1. Si (No. 227), Si knock-on, 144-atom simulation box at 0 K, one trajectory at recoil energy 20.6 eV, 4 bonded Si neighbours, knock-on along [1 0.28 0.54] at 26° to the direction towards one of them, Si atom 2.1 Å forward along the recoil axis and 1.0 Å off it: r2SCAN molecular dynamics primary knock-on atom (PKA) kinetic energy E$_{k}$ at a simulation time of 36.37 fs 3.53 eV, primary knock-on atom (PKA) kinetic energy E$_{k}$ at a simulation time of 56.44 fs 0.13 eV, primary knock-on atom (PKA) kinetic energy E$_{k}$ at a simulation time of 83.03 fs 0.16 eV
2. rearranged bare monoclinic HfO$_{2}$(001) after adsorption of 2.8 HF/nm², in-plane supercell area: 1.05 nm2: r2SCAN+rVV10 (remark: a rebuilt layer, which a real surface needn't reach) mean Bader charge per added fluorine atom bonded to 2 Hf -0.78 e, mean bonded F-Hf interatomic distance, added F attached to 2 Hf 2.154 Å
3. amorphous Ga2O3, O atom (bonded to 3 Ga at 1.78 to 1.94 Å), defect-free, quenched sample 3: r2SCAN with semicore states (remark: such values missed their lab check; a learned potential made the glass) nuclear quadrupole coupling constant C_Q of ¹⁷O 6.15 MHz
4. amorphous SiO2 with 4.1 OH per nm², carrying the product of O-H* + Mo(PhEt)2 → O-Mo(PhEt)(PhEt·H)*, H2 adsorbed, 1.45 nm² cell: rev-vdW-DF2//r2SCAN+rVV10 (remark: not checked against measurements; one patch of a glass that a learned potential made; the precursor's own reaction is doubtful; the slab has a lower form) ΔE$_{ads}$ for the molecularly adsorbed state (negative = stable) -0.08 eV
5. clean Mo(110) surface, surface Mo atom (bonded to 10 Mo, and to Cl and Hf of the adsorbate; 0.1 Å below the adsorbate-free surface's top heavy atom) beside reacted HfCp2Cl2 (split into C10H9ClHf (on Mo), H (on Mo) and Cl (on Mo)), adsorbate coverage of 0.89 per nm²: PBEsol ΔSCF on r2SCAN+rVV10 geometries (remark: its lab check passed, but had no case like this; other products may be lower) Mo 3d5/2 binding energy (referenced to the Fermi level, calibrated to one measured line) 227.53 eV, Mo 3d5/2 binding energy shift relative to the substrate peak -0.37 eV
6. Si$_{0.5}$Ge$_{0.5}$(100)(2×1) at 1 ML H coverage (one H on each dimer atom), reaction Ge-H* + SiHCl3 → Ge-SiHCl2* + HCl, 1.22 nm² supercell, gas pressure 10 Pa: transition-state theory on ωB97M-V//r2SCAN+rVV10 (remark: r2SCAN+rVV10 missed its lab check on sticking probabilities; an upper limit; one random arrangement of the alloy; other bonds change too; with estimated vibrations) log10 of the net rate per site in s⁻¹ at 150 °C, for this reaction in the absence of competing ones -18.4, log10 of the net rate per site in s⁻¹ at 250 °C, for this reaction in the absence of competing ones -14.8, log10 of the net rate per site in s⁻¹ at 350 °C, for this reaction in the absence of competing ones -12.3, log10 of the net rate per site in s⁻¹ at 450 °C, for this reaction in the absence of competing ones -10.5
7. InGaZnO$_{4}$ (amorphous, low density, 5.53 g/cm³), O atom (bonded to 2 In and 2 Ga; 3.26 Å from the defect) at interstitial H (charge +1; as a hydroxyl; nearest metals Zn at 2.4 Å, Zn at 2.4 Å, Zn at 2.4 Å, Ga at 2.4 Å and In at 2.7 Å): LAK on r2SCAN geometries (remark: such values missed their lab check; a learned potential made the glass) nuclear quadrupole coupling constant C_Q of ¹⁷O 3.09 MHz
8. SiCl$_{2}$F$_{2}$/TaSi$_{2}$(10$\bar{1}$2) (Si-terminated): r2SCAN+rVV10//rev-vdW-DF2 (remark: the same calculation in rev-vdW-DF2 missed its lab check) adsorption energy, with more negative values meaning stronger binding -0.35 eV, ΔE$_{f}$ [HF(g)/SiH$_{4}$(g)/HCl(g)/H$_{2}$(g) reference] -4.77 eV
9. gaseous GaMe2(NMe2)⁻, doublet, anion of: (dimethylamido)dimethylgallium: ωB97X-D3(BJ) (remark: the ion is at best metastable) distance between the central Ga atom and a coordinating C atom 2.028 Å, Ga–N distance 1.936 Å, C-Ga-C bond angle 113 deg, angle subtended at Ga by C and N 108 deg
10. perovskite phase of SrTiO$_{3}$, (001) film clamped to the lattice of SrIrO3, space group Ima2, pseudocubic axes a ≤ b: LDA (remark: the same calculation in r2SCAN+rVV10 missed its lab check; the cell is polar, so this may be a frozen ferroelectric's response; its symmetry isn't settled; r2SCAN+rVV10 missed a lab check of how strain shifts anatase's soft mode; omits the quantum motion that keeps real SrTiO3 non-polar) a-axis soft-mode frequency 7 cm^-1, frequency of the soft mode polarized along b 7 cm^-1, c-axis soft-mode frequency 60 cm^-1, Δε$_{soft}$/ε$_{ion}$ along a 0.92, ratio of the soft-mode dielectric strength to the ionic permittivity along b 0.92, fractional soft-mode contribution to ε$_{ion}$ along c 0.16
11. ordered Hf$_{0.5}$Zr$_{0.5}$O$_{2}$ (No. 7), O interstitial, polar orthorhombic phase, Hf and Zr in alternate (001) planes, charge +1, spin 1/2, about C1 symmetry, nucleus: Zr with 7 O at 2.03 to 2.28 Å, 4.57 Å from the atom with the most spin: HSE06 (remark: this charge is never the stable one; the isotropic part is numerically unsure by about 3 MHz; the isotropic part lacks core polarization) ⁹¹Zr isotropic hyperfine coupling constant -5.64 MHz
12. clean Ru(0001) surface, tricarbonyl(trimethylenemethane)ruthenium adsorbed on a full inhibitor layer of thiophene (bound by thiophene → C4H4S*; 2.5 per nm²), 1.57 nm² supercell, gas pressure 10 Pa: transition-state theory on optB88-vdW//r2SCAN+rVV10 (remark: not checked against measurements; with estimated vibrations) log10(equilibrium coverage) of the molecularly adsorbed species at 250 °C, as a fraction of sites and with reactions neglected -5.8